Calculated properties

Formula	System	Functional	Remark	Effect of solute on work of separation, per solute atom, Rice-Wang (positive = cohesion-enhancing, negative = embrittling), ground-state solute site on either fracture surface [eV]
W on the Ni sublattice at the Σ5 (210)[001] symmetric tilt GB of NiSi2 with the fluorite structure	one impurity atom per 1.30 nm²	DFT (PBEsol)	not checked against measurements; the cut leaves faces that lie above the crystal's plain ones	0.50
Mo(Hf) Σ3 (111)/[1-10] symmetric tilt grain boundary, bcc Mo host with Hf at the boundary	one impurity atom per 0.69 nm²	RPBE	only its sign in r2SCAN was checked against measurements	-0.22